First-principles data

## Co4 Nb1 Ti1 (F-43m, No. 216)
DFT (r2SCAN) results
V/N: 12.7 A^3/atom

## B1 S4 Tl3 (C2, No. 5)
r2SCAN+rVV10 results
VB1–VB2 splitting: 0.21 eV